DFT results

r²SCAN+D3(BJ) predicts that a neutral vacancy on the mercury sublattice (site 1 of 3) in ordered Hg₀.₃₇₅Zn₀.₆₂₅S (space group Pm) (32-atom cell, from the pure elements) (remark: doubtful: it includes the strain energy of another functional's geometry) has an E_form of 2.85 eV. AM05 predicts that Y₇Ni₂Se₂ (space group Imm2) has a density of electronic states g(E) within roughly 0.4 eV on either side of the Fermi level of 0.904 states/eV per atom. r2SCAN meta-GGA gives the (110) facet of LaPtAs (space group I4₁md) (8.9 Å film) an E_vac − E_VBM of 3.67 eV. r2SCAN meta-GGA gives neutral interstitial silver in FrAg₃S₂ (space group P-3m1) (36-atom cell) a maximum change in position of a host atom of 0.251 Å. r²SCAN+rVV10 gives a silicon substitutional on phosphorus (site 5 of 5) in In₄Al₂P₅Sb (space group P1) (1 in 10) (remark: doubtful: the k-mesh, or the interpolation on it, may be too coarse) a total magnetic moment per cell of 0.333 μ_B and a highest spin moment of any atom of 0.055 μ_B. HSE06 hybrid DFT predicts that a neutral vacancy on the platinum sublattice (12-fold site) in Pt₅SnSb (space group P4/mmm) (28-atom cell) has a density of electronic states g(E) within roughly 0.4 eV on either side of the Fermi level of 0.267 states/eV per atom. SOGGA gives the (110) surface of NpSb2 (space group Cmce) (4.3 Å film) (remark: doubtful: it includes the strain energy of another functional's geometry) a surface formation energy of 0.82 J m⁻². SOGGA gives neutral aluminum on the calcium site in CaScPt₂Al (space group I-4m2) (25-atom cell) a density of electronic states g(E) within roughly 0.4 eV on either side of the Fermi level of 0.531 states/eV per atom. revTPSS predicts that LaPd₂Rh₂Hg (space group Imm2) has a density of electronic states g(E) within roughly 0.4 eV on either side of the Fermi level of 0.944 states/eV per atom and a mixing energy relative to LaPd₄Hg and LaRh₄Hg in the F-43m structure of 34.80 meV/atom. HSE06 hybrid DFT predicts that TiIrCoAl (space group P4mm) has a density of electronic states g(E) within roughly 0.2 eV on either side of the Fermi level of 0.312 states/eV per atom and a ⟨v_F⟩ of 4.353 10⁵ m/s. DFT (PBEsol) predicts that a neutral vacancy on the niobium sublattice (next to 4 C and 2 N) in ZrNbCN (space group Pmm2) (32-atom cell, from the pure elements) has an E_form of 4.60 eV. HSE06 hybrid DFT gives ecandrewsite (zinc metatitanate) a calculated largest gap near E_F of 4.771 eV and a calculated HOMO-LUMO gap of 4.771 eV. In the lab, it shows a band gap of 3.1 eV. PET-OMat-S (machine-learned potential) gives the (11-20) facet of CsZnInCl₆ (space group P312) (6.5 Å film) a surface formation energy of 0.02 J m⁻². DFT-LDA predicts that HgInCl (space group I4/mmm) has a density of electronic states g(E) within roughly 0.4 eV on either side of the Fermi level of 0.102 states/eV per atom. HSE06 hybrid DFT predicts that a bromine substitutional on tellurium in stannite Cu₂ZnSiTe₄ (1 in 16) has a calculated largest gap near E_F of 0.683 eV, a calculated HOMO-LUMO gap of 0.683 eV, a total magnetic moment per cell of 1 μ_B and a highest spin moment of any atom of 0.314 μ_B. Measurements on undoped Cu2ZnSiTe4 (tetragonal, I-42m) find a band gap of 1.47 eV. r2SCAN meta-GGA gives Zr₅RuCo₄ (space group P4/mmm) a net magnetization of 0.40 μB/atom.